First-principles data

CrRu2Be in Fm-3m by GGA-PBEsol → lattice parameter a 5.703 Å, density ρ 9.426 g/cm3, average nearest-neighbor distance ⟨dNN⟩ 2.469 Å, average distance from Be to its 8 nearest neighbors 2.469 Å
Y2RhNi3Ga4 in C222 by r²SCAN → lattice parameter a 5.760 Å, length of lattice vector b 5.761 Å, c-axis lattice parameter 9.846 Å
Sc2InAlN4 in R3m by r²SCAN → lattice parameter a 3.140 Å, c-axis lattice parameter 30.69 Å
ScSb5Se3Te6 in P1 by r²SCAN+D3(BJ) → lattice parameter a 4.151 Å, length of lattice vector b 11.07 Å, c-axis lattice parameter 11.25 Å
Sn2Ge2Se3Te in Pm, bismuth replacing selenium (Bi_{Se}) (site 4 of 6), substituted fraction x = 1/12 by r²SCAN+rVV10 → lattice parameter a 9.386 Å, length of lattice vector b 4.027 Å, c-axis lattice parameter 11.37 Å, ⟨dNN⟩ (dopant site, 3-fold coordination) 2.889 Å, volume change per atom 0.579 %
BaWN3 in C2/m by HSE → lattice parameter a 13.86 Å, length of lattice vector b 3.887 Å, c-axis lattice parameter 6.456 Å, density ρ 7.196 g/cm3, average nearest-neighbor distance ⟨dNN⟩ 1.905 Å, conventional-cell β 105.4 deg
Tl2ZrS3 in P2_1/m, titanium replacing zirconium (Ti_{Zr}), substituted fraction x = 1/4 by r²SCAN+rVV10 → lattice parameter a 7.866 Å, length of lattice vector b 3.732 Å, c-axis lattice parameter 10.21 Å, ⟨dNN⟩ (dopant site, 6-fold coordination) 2.485 Å, volume change per atom -2.049 %
Cu2SiS3 in Cmc2_1, nickel replacing copper (Ni_{Cu}), substituted fraction x = 1/12 by HSE → lattice parameter a 6.429 Å, length of lattice vector b 10.98 Å, c-axis lattice parameter 6.064 Å, ⟨dNN⟩ (dopant site, 4-fold coordination) 2.312 Å, volume change per atom -0.161 %
NiZrP2 in P4/nmm, antimony replacing phosphorus (Sb_{P}) (8-fold site), substituted fraction x = 1/16 by r²SCAN → lattice parameter a 3.632 Å, c-axis lattice parameter 8.967 Å, ⟨dNN⟩ (dopant site, 8-fold coordination) 2.760 Å, volume change per atom 2.321 %
stannite Cu2ZnSnSe4, magnesium replacing tin (Mg_{Sn}), substituted fraction x = 1/5 by r²SCAN → lattice parameter a 5.670 Å, c-axis lattice parameter 11.42 Å, ⟨dNN⟩ (dopant site, 4-fold coordination) 2.554 Å, volume change per atom -0.668 %
Na2NiO2 in Immm, -0.5% biaxial strain in the (100) plane, indexed on the ordered cell by GGA-PBEsol → lattice parameter a 2.839 Å, length of lattice vector b 4.542 Å, c-axis lattice parameter 9.367 Å
UPTe in I4/mmm, selenium replacing phosphorus (Se_{P}), substituted fraction x = 1/10 by GGA-PBEsol → lattice parameter a 4.034 Å, c-axis lattice parameter 16.51 Å, ⟨dNN⟩ (dopant site, 8-fold coordination) 2.915 Å, volume change per atom 1.048 %
PtPd2Ni4 in R3m by r²SCAN → lattice parameter a 2.667 Å, c-axis lattice parameter 43.92 Å, density ρ 11.84 g/cm3, average nearest-neighbor distance ⟨dNN⟩ 2.563 Å, shortest interatomic distance d_min 2.434 Å
GaAl3B2P6 in C2, arsenic replacing phosphorus (As_{P}) (next to 2 Al and 2 B), substituted fraction x = 1/18 by r²SCAN → lattice parameter a 5.119 Å, length of lattice vector b 16.02 Å, c-axis lattice parameter 5.126 Å, ⟨dNN⟩ (dopant site, 4-fold coordination) 2.290 Å, volume change per atom 0.821 %
Sn2OF5 in C2/m, bromine replacing oxygen (Br_{O}), substituted fraction x = 1/4 by r²SCAN → lattice parameter a 9.339 Å, length of lattice vector b 6.982 Å, c-axis lattice parameter 8.628 Å, volume change per atom 8.891 %
β-B3Si, bismuth replacing silicon (Bi_{Si}) (site 1 of 2), substituted fraction x = 1/16 by r²SCAN → lattice parameter a 8.446 Å, length of lattice vector b 12.65 Å, c-axis lattice parameter 6.234 Å, ⟨dNN⟩ (dopant site, 2-fold coordination) 2.207 Å, volume change per atom 2.233 %
D024 TiPt3, gold replacing platinum (Au_{Pt}) (site 1 of 2), substituted fraction x = 1/24 by r²SCAN → lattice parameter a 5.554 Å, c-axis lattice parameter 9.074 Å, ⟨dNN⟩ (dopant site, 12-fold coordination) 2.794 Å, volume change per atom 0.463 %
Ti5Ge in C2/m by r²SCAN → lattice parameter a 3.943 Å, length of lattice vector b 13.02 Å, c-axis lattice parameter 3.844 Å
La2NiCuSi4 in C2, Pb substituting for Si (site 4 of 4), 1 in 16 by r²SCAN → lattice parameter a 4.287 Å, length of lattice vector b 16.89 Å, c-axis lattice parameter 4.152 Å, ⟨dNN⟩ (dopant site, 4-fold coordination) 2.602 Å, volume change per atom 2.570 %
Ba3Sr3Ca in P63/m, Na substituting for Ca, 25% Na by r²SCAN → lattice parameter a 11.53 Å, c-axis lattice parameter 7.103 Å, ⟨dNN⟩ (dopant site, 12-fold coordination) 4.312 Å, volume change per atom 0.161 %
RhIn2, (10-10) film, approximately 13 Å thick by GGA-PBEsol → lattice parameter a 3.580 Å, length of lattice vector b 7.379 Å, average nearest-neighbor distance ⟨dNN⟩ 2.709 Å, vertical distance between the top and bottom atoms 11.29 Å
BaPdZnSb2 in Cmme by r²SCAN → lattice parameter a 6.790 Å, length of lattice vector b 6.802 Å, c-axis lattice parameter 10.96 Å
InGa4AlP6 in C2, Mg substituting for In, 1 in 4 by r²SCAN → lattice parameter a 5.529 Å, length of lattice vector b 16.56 Å, c-axis lattice parameter 5.528 Å, ⟨dNN⟩ (dopant site, 4-fold coordination) 2.480 Å, volume change per atom -0.304 %
YSc2Al6 in P6/mmm by r²SCAN → lattice parameter a 7.750 Å, c-axis lattice parameter 3.326 Å, density ρ 3.271 g/cm3, average nearest-neighbor distance ⟨dNN⟩ 2.715 Å, shortest interatomic distance d_min 2.536 Å
MgScGa6 in P4/mmm by r²SCAN → lattice parameter a 5.835 Å, c-axis lattice parameter 4.058 Å
Al2BP2As in P3m1, Sn substituting for Al (site 4 of 4), 1 in 16 by r²SCAN → lattice parameter a 3.720 Å, c-axis lattice parameter 18.57 Å, ⟨dNN⟩ (dopant site, 4-fold coordination) 2.510 Å, volume change per atom 0.890 %
Pb7STe6 in C2/m, tin replacing lead (Sn_{Pb}) (site 4 of 4), substituted fraction x = 1/21 by r²SCAN → lattice parameter a 7.893 Å, length of lattice vector b 4.559 Å, c-axis lattice parameter 26.16 Å, ⟨dNN⟩ (dopant site, 6-fold coordination) 3.199 Å, volume change per atom -0.379 %
TaVAl6 in P4/mmm, germanium replacing aluminum (Ge_{Al}) (next to 8 Al and 4 V), x_Ge = 4.17% by r²SCAN → lattice parameter a 3.790 Å, c-axis lattice parameter 8.378 Å, ⟨dNN⟩ (dopant site, 12-fold coordination) 2.750 Å, volume change per atom 0.010 %
ScIn2AlO6 in R3, Sn substituting for Al, 1 in 4 by r²SCAN → lattice parameter a 5.342 Å, c-axis lattice parameter 14.26 Å, ⟨dNN⟩ (dopant site, 6-fold coordination) 2.091 Å, volume change per atom 3.518 %
PbSn3S4 in Pm, chlorine replacing sulfur (Cl_{S}) (site 3 of 4), substituted fraction x = 1/16 by r²SCAN+rVV10 → lattice parameter a 6.295 Å, length of lattice vector b 3.994 Å, c-axis lattice parameter 8.354 Å, ⟨dNN⟩ (dopant site, 5-fold coordination) 3.052 Å, volume change per atom 0.645 %
CoNi3 in Imm2 by GGA-PBEsol → lattice parameter a 2.448 Å, length of lattice vector b 8.008 Å, c-axis lattice parameter 4.250 Å, density ρ 9.370 g/cm3, average nearest-neighbor distance ⟨dNN⟩ 2.444 Å, shortest interatomic distance d_min 2.443 Å
GaS in Cm by r²SCAN+D3(BJ) → lattice parameter a 6.198 Å, length of lattice vector b 3.580 Å, c-axis lattice parameter 8.026 Å, density ρ 3.928 g/cm3, average nearest-neighbor distance ⟨dNN⟩ 2.326 Å, average distance from S to its 3 nearest neighbors 2.326 Å; vs experiment: GaS (hexagonal (lamellar), P63/mmc): density = 3.86 g/cm³